Computed values

compound; symmetry; case; method; volume [Å³/atom]
hexagonal MnAu₅; P-62m; -; TM; 16.7
orthorhombic Si₃C; Imm2; (001)-plane biaxial strain: -3%; vdW-DF3-opt2; 14.4
In2Si2TeS5; Cm; -; r2SCAN+D3(BJ); 23.5
cubic Zr₆GaSb; Pm-3; -; PET-OMat-S (machine-learned potential); 21.6